Simulation summary

| Formula | Symmetry | System | Method | Remark | Result | observed |
|---|---|---|---|---|---|---|
| Hf₂CrRh | No. 123 | neutral hafnium vacancy (V_Hf), 32-atom host supercell | r2SCAN+rVV10 | - | DOS within ~0.4 eV of EF 0.582 states/eV per atom; spin polarization ratio near the Fermi energy -52.56 %; total spin moment per cell 11.83 μ_B; highest spin magnetic moment among all atomic sites 2.381 μ_B | - |
| AuBiOS | Cmme | Si substituting for Bi, 1 in 8 | HISS | - | DOS within ~0.4 eV of EF 0.081 states/eV per atom | - |
| HfTaSi₂C₄(112̄0) surface | No. 156 | 6.5 Å thick film | PET-OMat-S (machine-learned potential) | - | surface energy 1.63 J/m^2 | - |
| In₂Al₅As₅Sb₂ | No. 8 | lead-for-indium substitution (Pb_In) (site 2 of 2), 1/6 substitution | DFT-r2SCAN | doubtful | computed maximum bandgap in the neighbourhood of the Fermi energy 0.284 eV | - |
| Ti₃TaAl₈ | No. 38 | silver-for-titanium substitution (Ag_Ti) (site 1 of 3), 1/9 substitution | DFT-HSE06 | - | DOS within ~0.4 eV of EF 0.289 states/eV per atom | - |
| In2AsSb | I-42d | - | DFT (LDA) | - | volume per atom 30.8 Å³ per atom | - |
| Sc₈Co₃Au₃Cu₂ | No. 139 | - | DFT-PBEsol | - | density 7.747 g/cm3; average nearest-neighbor distance 2.772 Å; lattice constant a 4.581 Å; unit-cell edge length c 25.62 Å; average nearest-neighbor distance around Au (CN = 8) 2.794 Å; average nearest-neighbor distance around Co (CN = 8) 2.794 Å | - |
| InAlPSb | R3m | - | DFT-PBEsol | - | computed bandgap 0.00 eV | - |
| SrMgGe₃(110) surface | No. 63 | 8.5 Å thick film | DFT-HSE06 | doubtful: it includes the strain energy of another functional's geometry | surface energy 0.75 J/m^2 | - |
| normal spinel NiAl₂O₄ | - | magnesium-for-aluminum substitution (Mg_Al), 1/8 substitution | DFT-r2SCAN | - | DOS within ~0.4 eV of EF 0.161 states/eV per atom; spin polarization ratio near the Fermi energy -99.29 %; total spin moment per cell 9 μ_B; highest spin magnetic moment among all atomic sites 1.782 μ_B | - |
| HfPt8 | I4/mmm | (100) surface, 8.4 Å film | DFT-HSE06 | doubtful: it includes the strain energy of another functional's geometry | surface energy 2.23 J/m^2 | - |
| In2O3 | Pbcn | - | SevenNet-0 (machine-learned potential) | - | formation energy per atom -1.58 eV/atom | In2O3 (Ia-3): formation enthalpy = -221.5 kcal/mol, or -1.921 eV/atom (298 K) |